Relaxed structures from a DFT study of P on S's site at the perfect screw dislocation in ZnS (F-43m)

They can include metastable forms and reference structures, such as a clean host or a free molecule. Learned potentials proposed many of the starting structures, and made any amorphous part.

The defect in the dipole's cell (PS287Zn288, charge -1), relaxed in r2SCAN:
576
Lattice="20.1315 -18.6379 1.9058 19.5898 18.6379 -1.9058 0 0 15.2456" pbc="T T T"
Zn 24.977 6.635 -0.652
Zn 13.946 9.66 -0.682
Zn 27.184 9.739 -0.749
S 24.978 8.972 -0.604
S 13.949 11.983 -0.633
S 22.777 5.848 -0.537
Zn 18.36 6.574 -0.527
S 18.362 8.907 -0.536
Zn 20.556 9.704 -0.511
S 20.549 12.036 -0.396
Zn 16.133 12.775 -0.436
Zn 22.741 12.834 -0.433
S 16.105 15.096 -0.189
S 22.698 15.164 -0.206
Zn 18.278 15.904 -0.134
S 1.884 -0.382 0.162
Zn 4.061 0.426 0.215
Zn 37.179 0.352 0.241
S 35.004 -0.454 0.322
Zn 11.923 -2.746 0.398
S 8.471 -0.351 0.409
S 4.033 2.75 0.443
S 29.688 -3.486 0.534
Zn 6.222 3.537 0.618
Zn 32.737 3.458 0.638
S 6.226 5.863 0.666
Zn 29.665 -5.789 0.789
S 32.722 5.801 0.785
Zn 30.391 0.396 0.876
S 30.54 2.731 0.853
Zn 8.434 6.611 0.887
Zn 28.292 6.61 1.02
Zn 10.636 9.716 0.956
Zn 9.795 -5.766 1.126
S 10.656 2.678 1.067
S 12.852 5.779 1.125
S 28.289 8.952 1.13
Zn 10.637 0.351 1.16
S 26.083 5.869 1.237
S 15.056 8.883 1.237
S 7.592 -6.558 1.306
Zn 12.866 3.444 1.27
Zn 26.098 3.527 1.286
Zn 15.055 6.554 1.283
Zn 23.867 9.736 1.318
S 9.809 -3.432 1.36
S 17.285 2.681 1.446
S 19.472 5.813 1.385
Zn 21.67 6.608 1.371
S 21.669 8.944 1.387
Zn 17.251 9.673 1.367
Zn 31.754 -2.725 1.513
P 28.308 -0.327 1.487
S 23.895 2.748 1.461
Zn 19.481 3.48 1.492
S 17.247 12.002 1.465
S 23.861 12.071 1.451
Zn 19.434 12.802 1.523
Zn 5.292 -2.665 1.633
S 15.128 -0.459 1.569
S 21.737 -0.383 1.74
Zn 17.316 0.351 1.658
Zn 23.937 0.414 1.688
S 19.395 15.129 1.749
Zn 21.576 15.937 1.73
S 19.661 -3.51 2.058
Zn 15.259 -2.765 2.074
Zn 21.85 -2.7 2.078
Zn 28.356 -2.523 2.126
S 5.17 -0.359 2.103
S 38.309 -0.415 2.119
Zn 0.767 0.391 2.091
S 26.241 -3.49 2.207
Zn 19.749 -15.157 2.319
S 17.519 -6.635 2.346
Zn 19.711 -5.835 2.286
S 13.086 -3.558 2.31
Zn 33.868 0.313 2.284
Zn 7.34 0.449 2.317
S 17.561 -15.954 2.365
S 19.745 -12.825 2.427
Zn 21.938 -12.03 2.44
S 21.938 -9.7 2.424
Zn 17.527 -8.965 2.446
S 24.123 -6.584 2.358
Zn 15.331 -12.079 2.531
Zn 24.136 -8.909 2.492
Zn 26.331 -5.802 2.471
S 31.721 -0.515 2.509
S 33.844 2.659 2.51
S 7.336 2.766 2.535
S 15.331 -9.746 2.578
Zn 13.108 -5.875 2.552
S 28.562 -9.697 2.683
S 30.767 -6.599 2.747
Zn 31.606 6.582 2.718
Zn 29.389 3.489 2.794
S 9.542 5.813 2.823
Zn 10.903 -8.921 2.863
Zn 9.54 3.481 2.928
S 29.401 5.835 2.902
S 11.742 8.909 2.893
S 10.904 -6.583 2.986
Zn 11.748 6.579 3.003
Zn 13.947 9.662 3.13
Zn 27.185 9.741 3.062
Zn 32.965 -5.865 3.165
Zn 6.473 -5.787 3.244
S 11.806 -0.521 3.216
S 13.97 2.65 3.208
S 27.181 2.818 3.208
S 16.163 5.779 3.204
Zn 24.978 6.636 3.156
S 24.978 8.974 3.207
S 13.948 11.985 3.18
Zn 27.238 0.462 3.347
Zn 16.169 3.445 3.329
S 22.778 5.849 3.274
Zn 18.361 6.574 3.283
S 18.362 8.907 3.274
Zn 20.557 9.704 3.299
S 32.95 -3.56 3.404
Zn 8.593 -2.622 3.42
Zn 13.984 0.309 3.426
S 20.591 2.719 3.41
Zn 22.79 3.514 3.36
S 20.55 12.036 3.415
Zn 16.134 12.774 3.375
Zn 22.742 12.834 3.378
S 6.423 -3.449 3.49
Zn 35.11 -2.761 3.641
S 18.439 -0.417 3.593
S 25.032 -0.342 3.623
Zn 20.629 0.389 3.621
S 16.103 15.095 3.621
S 22.699 15.164 3.605
Zn 18.277 15.903 3.677
Zn 18.553 -2.735 3.942
S 16.371 -3.544 3.999
S 22.968 -3.472 4.012
S 1.884 -0.382 3.974
Zn 4.062 0.427 4.026
Zn 25.163 -2.644 4.063
S 35.011 -0.455 4.148
Zn 37.185 0.353 4.059
S 20.866 -15.919 4.212
S 20.822 -6.601 4.206
Zn 16.411 -5.867 4.248
Zn 23.019 -5.797 4.24
Zn 11.923 -2.745 4.21
S 8.471 -0.351 4.22
Zn 16.443 -15.19 4.295
Zn 23.054 -15.119 4.258
S 23.052 -12.79 4.349
Zn 18.634 -12.062 4.341
S 18.636 -9.729 4.349
Zn 20.832 -8.931 4.322
S 4.033 2.75 4.255
S 16.44 -12.853 4.421
S 25.253 -9.672 4.414
S 14.22 -6.65 4.447
S 27.46 -6.563 4.411
S 29.691 -3.446 4.372
Zn 32.716 3.435 4.444
Zn 6.223 3.538 4.43
Zn 25.249 -12 4.464
Zn 14.219 -8.979 4.498
Zn 30.478 0.327 4.528
S 6.227 5.865 4.478
Zn 27.46 -8.892 4.561
Zn 29.667 -5.747 4.609
S 30.512 2.672 4.648
S 32.711 5.781 4.595
S 12.012 -9.716 4.739
Zn 8.435 6.614 4.699
Zn 28.291 6.616 4.834
Zn 10.636 9.717 4.768
Zn 9.796 -5.765 4.938
S 10.656 2.679 4.878
S 12.853 5.78 4.936
S 28.289 8.956 4.944
Zn 10.637 0.352 4.971
S 15.057 8.884 5.048
S 7.593 -6.556 5.118
Zn 12.866 3.445 5.081
Zn 26.073 3.559 5.109
S 26.076 5.891 5.061
Zn 15.056 6.554 5.093
Zn 23.866 9.737 5.129
S 9.81 -3.431 5.172
S 19.471 5.814 5.196
Zn 21.669 6.61 5.18
S 21.669 8.945 5.198
Zn 17.252 9.673 5.178
Zn 31.758 -2.767 5.325
S 28.319 -0.34 5.335
S 17.284 2.682 5.256
S 23.884 2.758 5.278
Zn 19.479 3.481 5.301
S 17.248 12.002 5.276
S 23.861 12.072 5.262
Zn 19.435 12.802 5.334
Zn 5.293 -2.665 5.444
S 15.128 -0.459 5.38
Zn 17.315 0.351 5.467
Zn 23.922 0.426 5.495
Zn 21.577 15.936 5.54
S 21.734 -0.381 5.553
S 19.396 15.128 5.56
S 19.664 -3.509 5.871
Zn 15.259 -2.764 5.885
Zn 21.853 -2.699 5.887
S 5.171 -0.358 5.914
S 38.312 -0.417 5.934
Zn 0.77 0.392 5.904
S 26.281 -3.446 6.027
Zn 19.752 -15.154 6.132
Zn 19.711 -5.835 6.098
S 13.086 -3.558 6.122
Zn 28.452 -2.6 6.073
Zn 33.835 0.304 6.093
Zn 7.34 0.449 6.129
S 17.564 -15.953 6.179
S 19.748 -12.822 6.239
S 21.944 -9.693 6.235
S 17.52 -6.637 6.158
S 24.135 -6.567 6.169
Zn 15.323 -12.089 6.342
Zn 21.941 -12.024 6.252
Zn 17.525 -8.968 6.257
Zn 24.143 -8.896 6.302
Zn 26.341 -5.775 6.277
S 31.665 -0.519 6.301
S 33.83 2.651 6.32
S 7.337 2.767 6.347
S 15.328 -9.754 6.39
Zn 13.108 -5.874 6.364
S 28.563 -9.693 6.496
Zn 31.603 6.574 6.527
S 30.77 -6.596 6.559
Zn 29.396 3.47 6.595
S 9.543 5.814 6.635
Zn 10.904 -8.92 6.675
Zn 9.541 3.481 6.739
S 29.398 5.815 6.707
S 11.743 8.911 6.704
S 10.904 -6.582 6.798
Zn 11.749 6.58 6.815
Zn 13.948 9.661 6.942
Zn 27.184 9.743 6.876
Zn 32.967 -5.869 6.981
S 11.805 -0.522 7.026
S 13.97 2.649 7.019
S 27.187 2.778 6.999
S 16.163 5.779 7.015
Zn 24.969 6.648 6.977
S 24.975 8.982 7.023
S 13.95 11.985 6.993
Zn 6.473 -5.787 7.055
Zn 16.167 3.446 7.139
S 22.772 5.855 7.088
Zn 18.36 6.575 7.094
S 18.362 8.908 7.086
Zn 20.557 9.705 7.11
S 32.949 -3.559 7.221
Zn 8.593 -2.622 7.231
Zn 13.982 0.308 7.236
Zn 27.202 0.452 7.215
S 20.584 2.72 7.222
Zn 22.778 3.521 7.175
S 20.55 12.037 7.227
Zn 16.136 12.774 7.186
Zn 22.742 12.834 7.189
S 6.423 -3.448 7.302
S 18.435 -0.418 7.404
S 25.022 -0.352 7.425
Zn 20.622 0.391 7.432
S 16.103 15.095 7.432
S 22.699 15.164 7.416
Zn 35.114 -2.762 7.451
Zn 18.278 15.903 7.488
S 16.371 -3.545 7.81
S 22.971 -3.472 7.825
Zn 18.553 -2.736 7.753
S 1.886 -0.383 7.786
Zn 4.063 0.427 7.838
Zn 25.164 -2.657 7.887
S 34.995 -0.457 7.949
Zn 37.174 0.351 7.866
S 20.867 -15.918 8.024
S 20.824 -6.601 8.017
Zn 11.922 -2.746 8.021
S 8.471 -0.351 8.032
Zn 16.433 -15.196 8.104
Zn 23.054 -15.117 8.07
Zn 20.832 -8.932 8.133
Zn 16.41 -5.869 8.06
Zn 23.021 -5.799 8.052
S 4.034 2.751 8.066
S 16.435 -12.858 8.232
S 23.053 -12.788 8.16
Zn 18.63 -12.065 8.151
S 18.636 -9.731 8.161
S 25.254 -9.667 8.225
S 27.456 -6.555 8.221
S 29.673 -3.432 8.184
Zn 6.223 3.54 8.241
Zn 25.25 -11.996 8.275
Zn 14.217 -8.983 8.308
S 14.219 -6.653 8.258
Zn 30.497 0.341 8.347
Zn 32.718 3.437 8.258
S 6.227 5.866 8.289
Zn 27.46 -8.887 8.371
Zn 29.663 -5.753 8.412
S 32.71 5.781 8.407
S 12.01 -9.723 8.549
S 30.512 2.678 8.461
Zn 8.436 6.616 8.509
Zn 28.292 6.606 8.642
Zn 10.636 9.722 8.577
Zn 9.795 -5.765 8.749
S 10.657 2.678 8.689
S 12.854 5.778 8.746
Zn 10.637 0.351 8.782
S 28.288 8.948 8.752
S 7.592 -6.555 8.93
Zn 12.867 3.443 8.893
Zn 26.077 3.541 8.911
S 26.078 5.874 8.864
Zn 15.057 6.554 8.905
S 15.058 8.883 8.86
Zn 23.863 9.741 8.945
S 9.809 -3.431 8.983
S 19.468 5.816 9.008
Zn 21.664 6.613 8.995
S 21.666 8.947 9.011
Zn 17.253 9.673 8.99
Zn 31.776 -2.739 9.133
S 28.331 -0.35 9.116
S 17.28 2.681 9.067
S 23.883 2.755 9.084
Zn 19.474 3.483 9.114
S 17.248 12.002 9.088
S 23.86 12.075 9.075
Zn 19.435 12.802 9.146
S 15.123 -0.461 9.19
Zn 5.293 -2.665 9.256
Zn 17.309 0.351 9.276
Zn 23.915 0.427 9.307
S 21.73 -0.382 9.359
S 19.395 15.129 9.371
Zn 21.576 15.936 9.352
S 19.664 -3.51 9.681
Zn 15.256 -2.766 9.695
Zn 21.853 -2.7 9.701
S 5.171 -0.358 9.726
S 38.309 -0.417 9.739
Zn 0.767 0.391 9.713
S 26.286 -3.443 9.847
Zn 19.747 -15.156 9.942
Zn 19.711 -5.836 9.91
S 13.084 -3.56 9.932
Zn 28.465 -2.616 9.939
Zn 33.837 0.303 9.906
Zn 7.34 0.449 9.94
S 17.557 -15.955 9.989
S 19.745 -12.824 10.05
S 21.944 -9.694 10.046
S 17.52 -6.638 9.969
S 24.136 -6.566 9.982
Zn 21.939 -12.025 10.063
Zn 17.524 -8.969 10.069
Zn 24.142 -8.896 10.114
Zn 26.341 -5.775 10.095
S 31.669 -0.52 10.108
S 33.828 2.651 10.133
Zn 15.322 -12.089 10.154
S 15.327 -9.755 10.201
Zn 13.106 -5.877 10.175
S 7.337 2.766 10.157
S 28.563 -9.69 10.305
Zn 31.602 6.573 10.341
S 30.766 -6.587 10.365
Zn 29.395 3.469 10.416
S 9.543 5.813 10.444
Zn 10.902 -8.924 10.485
Zn 9.541 3.48 10.55
S 29.398 5.814 10.519
S 11.745 8.907 10.509
S 10.903 -6.586 10.608
Zn 11.749 6.577 10.624
Zn 27.184 9.739 10.685
Zn 32.967 -5.867 10.793
S 11.806 -0.523 10.838
S 13.97 2.649 10.832
S 27.187 2.772 10.8
S 16.163 5.778 10.828
Zn 24.972 6.639 10.783
S 24.976 8.975 10.831
Zn 13.948 9.662 10.752
S 13.949 11.985 10.803
Zn 6.472 -5.786 10.867
S 22.773 5.853 10.896
Zn 18.359 6.575 10.908
S 18.361 8.907 10.898
Zn 20.555 9.705 10.925
S 32.948 -3.557 11.032
Zn 8.592 -2.622 11.043
Zn 13.983 0.308 11.049
Zn 27.197 0.447 11.01
S 20.583 2.72 11.03
Zn 16.168 3.444 10.953
Zn 22.777 3.52 10.986
S 20.549 12.037 11.039
Zn 16.135 12.775 10.998
Zn 22.741 12.835 11.003
S 6.423 -3.448 11.114
S 18.427 -0.42 11.211
S 25.016 -0.354 11.226
Zn 20.612 0.391 11.237
S 16.102 15.096 11.245
S 22.698 15.165 11.228
Zn 35.114 -2.762 11.263
Zn 18.276 15.903 11.3
S 16.367 -3.547 11.62
S 22.97 -3.472 11.636
Zn 18.548 -2.737 11.562
S 1.884 -0.383 11.596
Zn 4.061 0.426 11.649
Zn 25.162 -2.657 11.708
Zn 37.179 0.352 11.675
S 20.865 -15.919 11.834
S 20.823 -6.602 11.829
Zn 11.922 -2.747 11.832
S 35.002 -0.457 11.755
S 8.471 -0.351 11.843
Zn 16.431 -15.196 11.917
Zn 23.053 -15.118 11.88
Zn 20.831 -8.933 11.945
Zn 16.408 -5.87 11.87
Zn 23.02 -5.799 11.867
S 4.033 2.749 11.876
S 16.434 -12.859 12.043
S 23.052 -12.789 11.971
Zn 18.629 -12.065 11.963
S 18.635 -9.732 11.972
S 25.253 -9.668 12.037
S 27.456 -6.557 12.034
S 29.67 -3.428 11.992
Zn 25.249 -11.998 12.086
Zn 14.216 -8.984 12.12
S 14.217 -6.655 12.069
Zn 32.717 3.437 12.076
Zn 6.222 3.537 12.051
S 6.226 5.863 12.099
Zn 27.46 -8.889 12.184
Zn 29.661 -5.752 12.225
Zn 30.478 0.347 12.206
S 32.71 5.782 12.22
S 30.512 2.683 12.28
Zn 8.435 6.61 12.32
S 12.009 -9.724 12.361
Zn 10.638 9.711 12.384
S 10.656 2.678 12.501
Zn 28.291 6.606 12.456
Zn 9.795 -5.766 12.56
Zn 10.637 0.351 12.594
S 12.852 5.778 12.559
S 28.288 8.948 12.563
S 7.592 -6.558 12.74
Zn 12.866 3.444 12.705
Zn 26.08 3.536 12.724
S 26.079 5.871 12.67
Zn 15.055 6.553 12.717
S 15.056 8.883 12.671
S 9.809 -3.432 12.794
S 19.47 5.813 12.82
Zn 21.667 6.609 12.808
S 21.668 8.944 12.822
Zn 17.251 9.673 12.802
Zn 23.865 9.736 12.755
Zn 31.792 -2.714 12.943
S 28.316 -0.342 12.895
S 17.284 2.68 12.88
S 23.881 2.754 12.889
Zn 19.479 3.48 12.929
S 17.247 12.002 12.9
S 23.86 12.071 12.886
S 15.127 -0.46 13.004
Zn 19.434 12.803 12.958
Zn 5.292 -2.665 13.068
Zn 17.315 0.35 13.092
Zn 23.896 0.425 13.109
S 21.712 -0.385 13.161
S 19.395 15.129 13.183
Zn 21.576 15.936 13.164
S 19.656 -3.513 13.49
Zn 15.257 -2.766 13.508
Zn 21.842 -2.702 13.508
S 5.17 -0.359 13.537
Zn 0.767 0.39 13.524
S 38.309 -0.416 13.55
Zn 19.708 -5.838 13.72
S 13.084 -3.56 13.744
S 26.29 -3.442 13.659
Zn 33.834 0.299 13.71
S 17.56 -15.955 13.799
Zn 19.748 -15.156 13.752
S 17.516 -6.639 13.78
S 24.137 -6.568 13.793
Zn 28.468 -2.591 13.757
Zn 7.34 0.448 13.752
S 19.746 -12.824 13.861
Zn 21.94 -12.026 13.874
S 21.944 -9.695 13.857
Zn 17.523 -8.97 13.88
Zn 24.143 -8.898 13.926
Zn 26.343 -5.773 13.909
S 31.685 -0.531 13.919
S 33.836 2.651 13.943
Zn 15.322 -12.089 13.967
S 15.326 -9.755 14.012
Zn 13.106 -5.876 13.986
S 7.336 2.765 13.969
S 28.563 -9.698 14.115
S 30.771 -6.604 14.166
Zn 29.384 3.465 14.241
Zn 31.601 6.575 14.154
Zn 10.902 -8.923 14.297
S 9.542 5.812 14.257
S 29.397 5.817 14.331
S 11.741 8.908 14.324
S 10.903 -6.585 14.42
Zn 9.54 3.48 14.362
Zn 11.748 6.578 14.437
Zn 32.964 -5.864 14.603
S 13.97 2.649 14.643
S 27.181 2.76 14.602
S 16.163 5.779 14.639
Zn 6.472 -5.788 14.678
S 11.806 -0.522 14.65
S 32.948 -3.559 14.849
S 20.591 2.717 14.845
Zn 16.169 3.445 14.765
Zn 22.789 3.512 14.802
S 6.423 -3.449 14.925
Zn 8.592 -2.622 14.854
Zn 13.984 0.308 14.861
Zn 27.198 0.41 14.875
S 18.437 -0.419 15.028
S 24.975 -0.363 15.015
Zn 35.109 -2.763 15.079
Zn 20.628 0.387 15.059
S 16.369 -3.545 15.432
S 22.95 -3.483 15.441
Zn 18.551 -2.736 15.376
Zn 25.138 -2.658 15.507
S 20.865 -15.92 15.645
S 20.818 -6.606 15.639
Zn 16.435 -15.196 15.727
Zn 23.053 -15.121 15.692
Zn 16.409 -5.869 15.682
Zn 23.014 -5.806 15.676
S 23.05 -12.792 15.782
Zn 18.631 -12.066 15.773
S 18.634 -9.733 15.783
S 25.25 -9.675 15.848
Zn 20.829 -8.935 15.756
S 27.454 -6.574 15.843
S 16.437 -12.858 15.854
Zn 25.248 -12.003 15.897
Zn 14.216 -8.982 15.931
S 14.218 -6.652 15.88
Zn 27.458 -8.902 15.993
S 12.009 -9.721 16.172
